Q: What does rev-vdW-DF2 give for the band of the rock of CH3 bonded to Si (mixed with the antisymmetric Si-C stretch of CH3 bonded to Si; motion of the slab's own bonds; the 3rd highest in wavenumber of 3 such; 9 modes per cell) on α-cristobalite SiO2(101) with a trimethylsiloxy grafting density of 2.4 nm⁻² and 2.4 OH groups per nm² (1.6 nm² per periodic cell) (remark: not checked against measurements; one of several forms of this termination; less sure, as it couples to atoms that were held)?
A: The infrared intensity (per cell, field normal to the surface) is 2.6 km/mol.